Calculated properties

crystal	space group	case	theory	remark	result
O vacancy in amorphous In–Ga–Zn–O with a cation ratio In:Ga:Zn of 2:1:2	-	161-atom sample no. 1, Fermi level at the conduction band minimum, against ½O2	DD-PBE0	a learned potential made the glass; not checked against measurements; corrected for the glass's own relaxation	lowest formation energy plus long-range migration barrier (charge +2) 3.65 eV
titanium disilicide	Fddd, orthorhombic	isolated 0.64 nm thick (001) slab, with a the shortest axis and c the longest, 3 atomic layers	PBEsol on rescaled r2SCAN geometries	not checked against measurements	excess energy over the bulk crystal (0 K) 0.585 eV/atom; excess energy per nominal surface area (0 K) 2.16 J/m²
Cu	Fm-3m	cleavage through a sheet of Cr on Cu sites in the (111) plane, 4.52 Cr per nm² or 1 per 4 primitive cells of the plane, neutral cell, cut between atomic planes 2.06 Å apart	RPBE on rescaled r2SCAN geometries	not checked against measurements	change in the rigid work of separation per Cr atom (from the pure crystal's) 0.12 eV; peak traction (in rigid separation, estimated at r2SCAN's peak opening) 17.6 GPa; relative change in the peak traction (from the pure crystal's, estimated at r2SCAN's peak opening) 1.8 %
NiAl	Pm-3m	Cu on Ni's site, rich limits set by the pure elements or spontaneous vacancies, ignoring other compounds	PBEsol on r2SCAN geometries	not checked against measurements	solution energy (Ni-rich, Cu from bulk Cu) 0.79 eV; solution energy (Al-rich, Cu from bulk Cu) -0.33 eV
amorphous Ga-Zn oxide (Ga:Zn = 1:1)	-	O atom (bonded to 1 Ga and 3 Zn; 3.63 Å from the defect) at interstitial H (charge -1; as a hydroxyl; nearest metals Ga at 2.3 Å, Zn at 2.5 Å, Zn at 2.8 Å, Zn at 2.9 Å and Zn at 3.0 Å)	LAK on r2SCAN geometries	such values missed their lab check; a learned potential made the glass; metals trap two of the electrons, and in HSE06 such forms are almost never as stable as charge +1; includes a lasting rearrangement of the glass	quadrupole coupling C_Q of ¹⁷O -1.24 MHz
magnesium aluminum oxide spinel	Fd3̄m, cubic	Co(Mg) center, with the pure elements as reservoirs	HSE06 hybrid DFT	a hybrid suits this metal reservoir poorly; not checked against measurements	formation energy with Fermi level in mid gap 2.40 eV; most stable charge with Fermi level in mid gap 0.00 e; formation energy with Fermi level at valence band top (charge +2) 0.21 eV; formation energy with Fermi level at valence band top (charge +1) 0.48 eV; formation energy with Fermi level at valence band top (charge 0) 2.40 eV; formation energy with Fermi level at valence band top (charge -1) 9.05 eV
the gas-phase dissociation ZrCpH2 → ZrH2 + Cp	-	-	r2SCAN-D4//ωB97X-D3(BJ)	not checked against measurements	bond dissociation energy at 0 K 4.45 eV
Si–O bond cleavage in SiF₃-OSi(OH)₂F (a cluster model of SiO₂) by OH⁻ in aqueous solution	-	3 further explicit waters, etchant at 1 mol/L, associative path	ωB97M-V/SMD//B3LYP-D4	this method missed its lab check	Gibbs energy barrier at 25 °C (largest rise from the reactants or any minimum reached first) 70.2 kJ/mol; log10 of the Eyring rate per bond in s⁻¹ (25 °C, 1 mol/L of etchant) 0.5
lanthanum-doped wurtzite AlN (16.7% of cation sites) with dopants filling consecutive basal planes in turn	-	stress-free, Al40La8N48 cell	DFT (PBEsol)	-	longitudinal sound speed along c at open circuit 8.28 km/s
an isolated pair of neutral K and Sb atoms	-	lowest electronic state found, positive if the Sb end is positive	scalar-relativistic r2SCAN	-	dipole moment (0.6 Å apart) -3.24 D; dipole moment (0.7 Å apart) -1.58 D; dipole moment (0.8 Å apart) -0.83 D; dipole moment (0.9 Å apart) -2.96 D; dipole moment (1 Å apart) -5.42 D; dipole moment (1.1 Å apart) -5.99 D
S replacing Si at the coincidence-lattice interface between Ti(0001) and Si-terminated CoSi₂(111)	-	one solute atom per 0.86 nm², matched at 7:12 surface cells, rotated by 10.9°, Ti strained by -2.2% and -2.2%	DFT (PBEsol)	the same calculation in r2SCAN missed its lab check; an idealized interface, with no sites tried inside the Ti; the partner has distorted; the fracture surfaces are metastable; the interface was relaxed in a higher electronic state; the conductor would break within itself first	Rice-Wang change in the work of separation per solute atom (negative if embrittling) (solute on the CoSi2 fracture surface) -0.11 eV
amorphous Al2O3 with 7.2 OH per nm²	-	reaction C2H3O2* + H* → AcOH at a full inhibitor layer of acetic acid (bound by AcOH + OH* → C2H3O2* + H2O; 5.4 per nm²), 1.11 nm² cell	transition-state theory on ωB97M-V//r2SCAN+rVV10	r2SCAN+rVV10 missed its lab check on layers' densities and losses; an unconfirmed saddle; one patch of a glass that a learned potential made; other bonds change too; the loss may only thin the layer; the slab has a lower form; with estimated vibrations	log10 of the net rate per site in s⁻¹, ignoring competing reactions (150 °C) -8.3; log10 of the net rate per site in s⁻¹, ignoring competing reactions (250 °C) -4.1; log10 of the net rate per site in s⁻¹, ignoring competing reactions (350 °C) -1.3; log10 of the net rate per site in s⁻¹, ignoring competing reactions (450 °C) 0.7
PH₃ adsorption on diamond(100)-(2 × 1) with both dimer atoms each bearing one H	-	coverage 0.99 per nm², intact	RPBE-D3//r2SCAN+rVV10	not checked against measurements	adsorption energy (negative if bound) -0.16 eV
Ru_4 on clean rutile TiO₂(110)	-	lowest heaped or upright form	r2SCAN+rVV10	depends on the slab's thickness	shortest Ru-Ru distance within the cluster 2.35 Å; shortest distance to a surface O atom 2.04 Å; net Bader charge on the cluster 1.02 e; net Hirshfeld spin moment on the cluster 2.0 μB; adhesion energy against the free cluster frozen in this shape (positive if bound) 6.13 eV
gas-phase cleavage of the parent ion AlFBr⁺ into the fragment ion AlBr⁺ and atomic F	-	-	ωB97M-V//ωB97X-D3(BJ)	not checked against measurements	dissociation energy at 0 K 5.60 eV
amorphous Al₂O₃/bixbyite In₂O₃(001) heterostructure containing a near-interface Al_In center with extra H	-	3.7 Å into the bixbyite In2O3 from interface 1	r2SCAN meta-GGA	one site in one model; this method missed its lab check	O-H bond length (charge state +1) 0.974 Å; harmonic O-H stretch wavenumber (charge state +1) 3540 cm-1; anharmonic O-H stretch wavenumber (charge state +1) 3318 cm-1; harmonic O-D stretch wavenumber (charge state +1) 2577 cm-1; anharmonic O-D stretch wavenumber (charge state +1) 2460 cm-1